DFT results

Compound  Symmetry  Method  Result
La2MnCrO6  P-1  r2SCAN+U  mean Bader basin volume V_Bader of La 17.4 Å^3; mean Bader basin volume V_Bader of Mn 7.5 Å^3; mean Bader basin volume V_Bader of Cr 7.4 Å^3; mean Bader basin volume V_Bader of O 11.8 Å^3
ScPd6Sb  P4/mmm  hybrid DFT (HSE06)  calculated VBM–CBM gap 0.00 eV
TlRu2(P2O7)2  P-1  DFT (r2SCAN)  P 3p electron count per atom (filled states) 1.0; centre of gravity of the occupied P 3p states with respect to the top of the valence band -7.29 eV; O 2p electron count per atom (filled states) 4.8; centre of gravity of the occupied O 2p states with respect to the top of the valence band -5.14 eV
Y2Pd  Pnma  DFT (r2SCAN)  ε1 at 633 nm -2.4; imaginary part of the dielectric constant at a wavelength of 633 nm 16